| Formula | Space group | Case | Theory | Remark | Result |
|---|---|---|---|---|---|
| Si(100)-(2×1) with every dimer capped by one OH and one H, the OH groups aligned on one side of the row | - | O atom (in a molecule with no bond to the surface; bonded to C and Si; accepting 2 H bonds from O) of intact adsorbed SiMe3(OEt), at a coverage of 0.85/nm² | HSE06 ΔSCF on r²SCAN+rVV10 geometries | not checked against measurements; the surface is metastable, as it has a lower form | core-level O 1s binding-energy shift (relative to O bonded to C and Si in gaseous SiMe3(OEt)) 0.15 eV |
| amorphous In-Ga-Zn oxide (In:Ga:Zn = 1:2:1) | - | O atom (neighbours Ga at 1.83 Å (which has 4 O), In at 2.10 Å (5 O), In at 2.16 Å (5 O)), defect-free, quenched sample 7 | HSE06 ΔSCF on r²SCAN geometries | not checked against measurements; a learned potential made the glass | O 1s core-level shift (CLS) from the mean O binding energy in the pristine film -0.18 eV |
| amorphous oxide of In and Zn in the atomic ratio 1:1 | - | O atom (of a hydroxyl; neighbours Zn at 2.08 Å (which has 4 O), In at 2.25 Å (5 O), In at 2.39 Å (6 O); H at 1.002 Å; 1.0 Å from the defect) at interstitial H (charge -1; as a hydroxyl; nearest metals In at 2.6 Å, Zn at 2.6 Å, In at 2.6 Å, In at 2.9 Å and Zn at 2.9 Å) | r²SCAN ΔSCF | a learned potential made the glass; metals trap two of the electrons, and in HSE06 such forms are almost never as stable as charge +1; includes a lasting rearrangement of the glass; without the cell's charged background, about 0.2 eV higher per unit of positive charge | O 1s core-level shift (CLS) from the mean O binding energy in the pristine film 1.11 eV |
| non-crystalline Al2O3 layer over a non-crystalline In3GaZn2O8 underlayer | - | O atom (bonded to 1 S at 1.61 Å, 1 Al at 1.93 Å and 1 In at 2.35 Å; bonded to the added S; 1.8 Å into the amorphous In3GaZn2O8 from the interface) at an O vacancy with added S (charge +6; 1.1 Å into the amorphous In3GaZn2O8 from the interface) in a stack | PBEsol ΔSCF on HSE06 geometries | atoms' shifts narrowly missed their lab check; one small model of the interface; includes a wider rearrangement of the stack; an unsure alignment; atoms move off their sites; the passivant doesn't stay bonded at the defect | ΔE_B(O 1s) relative to the same atom in the defect-free system 4.38 eV; O 1s core-level shift in the initial-state approximation, with respect to the same atom in the absence of the defect 4.52 eV; O 1s ΔBE, final-state part (with defect minus without, same atom) -0.14 eV |
| non-crystalline Al2O3 layer over a non-crystalline InGa3Zn2O8 underlayer | - | O atom (bonded to 1 H at 0.98 Å, 1 Ga at 1.85 Å and 1 Zn at 2.00 Å; bonded to the added H; 1.6 Å into the amorphous InGa3Zn2O8 from the interface) at a Ga vacancy with added H (charge 0; 1.5 Å into the amorphous InGa3Zn2O8 from the interface) in a stack | PBEsol ΔSCF on HSE06 geometries | atoms' shifts narrowly missed their lab check; one small model of the interface; includes a wider rearrangement of the stack; atoms move off their sites | ΔE_B(O 1s) relative to the same atom in the defect-free system 1.05 eV; O 1s core-level shift in the initial-state approximation, with respect to the same atom in the absence of the defect 0.41 eV; O 1s ΔBE, final-state part (with defect minus without, same atom) 0.64 eV |
| hexagonal La2O3 | P-3m1 | Al on La's site next to Zr on La's site, charge -1, atom: O with 1 Al at 1.77 Å, 1 Zr at 2.38 Å and 2 La at 2.48 to 2.49 Å, 1.8 Å from the defect | r²SCAN ΔSCF | such values missed their lab check | O 1s BE shift referenced to the same crystallographic site in the pristine host 0.44 eV; O 1s core-level binding energy shift relative to the average over O sites in the perfect crystal 0.57 eV; initial-state component of the oxygen 1s XPS chemical shift, referenced to the same crystallographic site in the defect-free host 0.17 eV; ΔE_B(O 1s) due to final-state effects (vs. the same site in the pristine host) 0.27 eV |
| amorphous SiO2 with a monoclinic HfO2(001) overlayer | - | O atom (bonded to 1 H at 0.96 Å, 1 Si at 1.67 Å and 1 Hf at 2.43 Å; bonded to the added H; 1.0 Å into the amorphous SiO2 from the interface) at interstitial H (charge +1; 1.3 Å into the amorphous SiO2 from the interface) in a stack | HSE06 ΔSCF | atoms' shifts narrowly missed their lab check; one small model of the interface; includes this model's interface dipole | shift in the oxygen 1s binding energy from its average in the interior of the monoclinic HfO2 in the structure without the defect 3.51 eV |
| HfO2/SiO2 on s-Si0.75Ge0.25(001) (pseudomorphic to Si) | - | O atom (bonded to 2 Si at 1.64 to 1.65 Å with an angle of 137°; 2.6 Å from the defect's centre; 0.2 Å into the Si0.75Ge0.25 from the Si0.75Ge0.25/SiO2 interface at the channel's lower face) at interstitial H (charge +1; 1.4 Å into the amorphous SiO2 from the Si0.75Ge0.25/SiO2 interface at the channel's lower face) in a stack | PBEsol ΔSCF on HSE06 geometries | atoms' shifts narrowly missed their lab check; one small model of the interface; the alloy is an ordered stand-in; not converged with the cell's size; includes this model's interface dipole | O 1s XPS chemical shift from the mean line inside the amorphous SiO2 on the top face of the channel in the defect-free stack -1.08 eV; initial-state ΔE_B of O 1s relative to the mean line in amorphous SiO2 on the channel's upper surface without the defect 0.18 eV; final-state effect on the O 1s core-level shift relative to the mean O 1s line of pristine amorphous SiO2 on the channel's upper face -1.26 eV |
| amorphous InGaZnO_x (In/Ga/Zn molar ratio 2/1/2) | - | O atom (neighbours Ga at 1.87 Å (which has 5 O), Zn at 1.88 Å (4 O), Zn at 1.90 Å (5 O); 3.7 Å from the defect) at an O vacancy holding one H (charge +1; as H on metal; the missing O was bonded to 1 In and 3 Zn; nearest metals Zn at 1.9 Å, Zn at 2.3 Å, Zn at 2.5 Å, In at 2.8 Å and Zn at 3.8 Å) | r²SCAN ΔSCF | not checked against measurements; a learned potential made the glass; without the cell's charged background, about 0.2 eV higher per unit of positive charge | O 1s core-level shift (CLS) from the mean O binding energy in the pristine film -0.45 eV |
| amorphous HfO2 on amorphous In3GaZn2O8 | - | O atom (bonded to 2 Hf at 2.03 to 2.04 Å and 1 Zn at 2.07 Å; 2.4 Å from the defect's centre; 1.5 Å into the amorphous HfO2 from the interface) at an O vacancy with added NH (charge 0; 0.1 Å into the amorphous In3GaZn2O8 from the interface) in a stack | r²SCAN ΔSCF on HSE06 geometries | atoms' shifts narrowly missed their lab check; one small model of the interface; a lower structure may be missing | ΔE_B(O 1s) relative to the same atom in the defect-free system -0.06 eV |
| amorphous In-Zn oxide (In:Zn = 1:2) | - | O atom (neighbours Zn at 2.00 Å (which has 3 O), Zn at 2.02 Å (4 O), In at 2.11 Å (4 O), In at 2.31 Å (6 O); 2.66 Å from the defect) at an O vacancy (charge 0; the missing O was bonded to 2 In and 2 Zn; nearest metals In at 1.8 Å, Zn at 1.8 Å, Zn at 2.5 Å, In at 2.7 Å and Zn at 3.1 Å) | LAK ΔSCF on r²SCAN geometries | not checked against measurements; a learned potential made the glass | O 1s core-level shift (CLS) from the mean O binding energy in the pristine film 0.41 eV |
| adsorbate-free Cu(111) | - | O atom (bonded to P, and to Cu of the surface) of intact adsorbed POCl3, at a coverage of 1.14/nm² | RPBE ΔSCF on r²SCAN+rVV10 geometries | not checked against measurements; at best metastable, as a reacted form is lower | BE(O 1s) + Φ(adsorbate-free surface) − BE(O 1s, O bonded to P in POCl3 gas) -1.39 eV |
| amorphous oxide of In and Zn in the atomic ratio 5:1 | - | hydroxyl's O at an O vacancy holding two H (charge +2) | HSE06 ΔSCF on r²SCAN geometries | a learned potential made the glass; without the cell's charged background, about 0.2 eV higher per unit of positive charge; some sites include a lasting rearrangement of the glass | mean O 1s binding energy of 7 sites minus that of all O atoms in the defect-free film 1.55 eV; lowest O 1s core-level shift among 7 sites, relative to the mean O 1s binding energy of the defect-free film 1.22 eV; E_b(O 1s, highest of 7 sites) − E_b(O 1s, defect-free film mean) 1.83 eV |
| bare AlN(10-10) | - | O atom (bonded to C, and to Al of the surface) of intact adsorbed hexafluoroacetylacetone (enol), coverage 1.08 per nm² | r²SCAN ΔSCF on r²SCAN+rVV10 geometries | not checked against measurements; at best metastable, as a reacted form is lower | O 1s CLBE shift referenced to the O bonded to C in the free Hhfac molecule -2.09 eV; initial-state part of the O 1s shift (relative to O bonded to C in gaseous Hhfac) -1.17 eV; O 1s final-state (relaxation) shift relative to O bonded to C in gas-phase hfacH -0.92 eV |
| GeO2/Ge(001) | - | O atom (bonded to 2 Ge at 1.74 to 1.80 Å with an angle of 167°; 1.8 Å from the defect's centre; 0.5 Å into the Ge from the interface) at a Ge dangling bond (backed by two Ge and one O) (charge -1; 0.3 Å into the Ge from the interface) in a stack | r²SCAN ΔSCF on HSE06 geometries | atoms' shifts narrowly missed their lab check; one small model of the interface | ΔE_B(O 1s) relative to the same atom in the defect-free system -0.76 eV |
| nitrided SiO2 on the (0001) and (000-1) faces of 4H-SiC | - | O atom (bonded to 2 Si at 1.59 to 1.70 Å with an angle of 134°; 1.8 Å from the defect's centre; 2.1 Å into the amorphous SiO2 from the interface at the C face (000-1) of 4H-SiC) at an O vacancy (charge +2; 1.5 Å into the amorphous SiO2 from the interface at the C face (000-1) of 4H-SiC) in a stack | PBEsol ΔSCF on HSE06 geometries | atoms' shifts narrowly missed their lab check; one small model of the interface; a final state kept from drawing electrons into an empty level | O 1s XPS peak shift toward higher binding energy from the average position inside the amorphous SiO2 before the defect is introduced 1.70 eV; O 1s ΔBE (initial-state part, ref. mean BE inside a-SiO2 without the defect) 2.49 eV; final-state contribution to the O 1s core-level shift relative to the mean line inside defect-free amorphous SiO2 -0.79 eV |
| fluorinated bixbyite In2O3(111) with a bridging fluorine density of 3.4 × 10¹⁴ cm⁻² | - | O atom (in CHO2; bonded to C, and to In of the surface; one of 2 alike) of reacted HCOOH (split into CHO2 (on In) and H (on O)), at a coverage of 0.56/nm² | PBEsol ΔSCF on r²SCAN+rVV10 geometries | not checked against measurements; other products may be lower | O 1s binding energy minus that of O bonded to C in gaseous HCOOH -1.29 eV |
| non-crystalline Al2O3 layer over a non-crystalline InGaZn4O7 underlayer | - | O atom (bonded to 1 H at 0.96 Å, 1 Al at 1.90 Å and 1 In at 2.26 Å; bonded to the added H; 1.2 Å into the amorphous Al2O3 from the interface) at an O vacancy with added 2 H (charge +2; 0.1 Å into the amorphous Al2O3 from the interface) in a stack | r²SCAN ΔSCF on HSE06 geometries | atoms' shifts narrowly missed their lab check; one small model of the interface; includes a wider rearrangement of the stack; atoms move off their sites | O 1s XPS peak shift toward higher binding energy from the average position inside the amorphous Al2O3 before the defect is introduced 1.49 eV |
| non-crystalline Hf0.5Zr0.5O2 layer over a non-crystalline SiO2 underlayer | - | O atom (bonded to 2 Si at 1.70 to 1.73 Å and 1 Zr at 2.27 Å; 3.7 Å from the defect's centre; 0.1 Å into the amorphous Hf0.5Zr0.5O2 from the interface) at an O vacancy (charge +2; 3.1 Å into the amorphous SiO2 from the interface) in a stack | HSE06 ΔSCF | atoms' shifts narrowly missed their lab check; one small model of the interface; includes a wider rearrangement of the stack | ΔE_B(O 1s) relative to the same atom in the defect-free system 1.78 eV |
| a-InGaZnO4 (cooling rate 3 K/ps) | - | O atom (neighbours Ga at 1.82 Å (which has 4 O), Zn at 1.92 Å (4 O), In at 2.10 Å (4 O); 2.59 Å from the defect) at an O vacancy with one H 2.1 Å away (charge -1; as H on metal; the missing O was bonded to 2 In, 1 Ga and 1 Zn; the metals nearest to the vacant site are In at 1.3 Å, In at 2.1 Å, Ga at 2.3 Å, Zn at 2.7 Å and Ga at 3.4 Å) | HSE06 ΔSCF on r²SCAN geometries | not checked against measurements; a learned potential made the glass; metals trap two of the electrons, and in HSE06 such forms are almost never as stable as charge +1; without the cell's charged background, about 0.2 eV higher per unit of positive charge | O 1s core-level shift (CLS) from the mean O binding energy in the pristine film -0.36 eV |
| amorphous InGaZnO_x (In/Ga/Zn molar ratio 3/1/1) | - | O atom (neighbours Ga at 1.86 Å (which has 4 O), Zn at 1.92 Å (4 O), In at 2.09 Å (6 O); 2.47 Å from the defect) at an O vacancy holding two H (charge 0; as two H on metals; the missing O was bonded to 1 In and 2 Ga; nearest metals Ga at 2.0 Å, Ga at 2.2 Å, In at 2.7 Å, In at 3.4 Å and In at 3.6 Å) | HSE06 ΔSCF on r²SCAN geometries | not checked against measurements; a learned potential made the glass | O 1s core-level shift (CLS) from the mean O binding energy in the pristine film -0.25 eV |
| amorphous oxide of Ga and Zn in the atomic ratio 2:1 | - | O atom (of a hydroxyl; neighbours Ga at 1.86 Å (which has 3 O), Zn at 2.05 Å (4 O); H at 1.005 Å; 1.01 Å from the defect) at an O vacancy holding two H (charge +2; as one H on metal and a hydroxyl; the missing O was bonded to 2 Ga and 2 Zn; nearest metals Ga at 1.7 Å, Ga at 2.3 Å, Zn at 2.4 Å, Zn at 2.5 Å and Ga at 3.5 Å) | r²SCAN ΔSCF | a learned potential made the glass; without the cell's charged background, about 0.2 eV higher per unit of positive charge | O 1s core-level shift (CLS) from the mean O binding energy in the pristine film 0.66 eV |
| amorphous Al2O3 on amorphous SiO2 | - | O atom (bonded to 2 Si at 1.60 to 1.62 Å with an angle of 125°; 4.2 Å from the defect's centre; 2.8 Å into the amorphous SiO2 from the interface) at an O vacancy (charge 0; 2.9 Å into the amorphous SiO2 from the interface) in a stack | r²SCAN ΔSCF on HSE06 geometries | atoms' shifts narrowly missed their lab check; one small model of the interface; includes this model's interface dipole | O 1s XPS peak shift toward higher binding energy from the average position inside the amorphous Al2O3 before the defect is introduced 0.58 eV |
| amorphous oxide of Ga and Zn in the atomic ratio 1:1 | - | O atom (neighbours Ga at 1.83 Å (which has 4 O), Zn at 1.97 Å (4 O), Zn at 2.07 Å (4 O), Zn at 2.31 Å (4 O)), undefected host, quenched structure no. 3 | r²SCAN ΔSCF | not checked against measurements; a learned potential made the glass | O 1s core-level shift (CLS) from the mean O binding energy in the pristine film -0.25 eV |